DFT results

At the r²SCAN on r²SCAN+rVV10 geometries level, a surface O atom (bonded to H, and to F of the adsorbate; donating an H bond to O; 1.6 Å above the adsorbate-free surface's top heavy atom) beside reacted F2 (split into FHO (with OH from the slab, with no bond to the surface) and F (on Si)) on alpha-quartz SiO₂(0001) bearing 9.7 geminal silanol groups per square nanometer (coverage 0.70 per nm²) (remark: other products may be lower; less sure, as electrons probably drifted into a level that the hole pulls down) shows a Bader charge on core-ionised O, counting the hole's positive charge of -0.33 e.